First-principles data

Compound & Theory & Remark & Distance to the nearest Pt atom (at its lowest site) [Å] & Height above the clean surface's outermost atom (at its lowest site) [Å] & Bader charge (at its lowest site) [e] & Magnitude of its Hirshfeld spin moment (at its lowest site) [μB] \\
\hline
single Mo adatom on a coherently strained Pt bilayer on a substrate of Ru(0001) & r2SCAN+rVV10 & the adatom is metastable, as it's lower once it enters or rearranges the surface; functionals disagree on its spin; the added element's arrangement is assumed & 2.49 & 1.99 & 0.93 & 2.68 \\
single Pt adatom on Pt(110)-(1×2), with missing rows & r2SCAN+rVV10 & the program warned about an electronic state; the slab's magnetism may be an artefact & 2.61 & 0.06 & 0.01 & 0.08 \\